Crystal  Symmetry  System  Method  Remark  Formation enthalpy [eV]
MoCo3Si5  I-4m2, tetragonal  neutral antisite Si on the Co sublattice (SiCo) (next to 8 Si), 36-atom cell, from the pure elements  SevenNet-l3i5 (machine-learned potential)  -  1.71
Y5NiPb3  P6_3/mcm, hexagonal  neutral antisite Y on the Pb sublattice (YPb), 36-atom cell, from the pure elements  LDA  doubtful: it includes the strain energy of another functional's geometry  2.30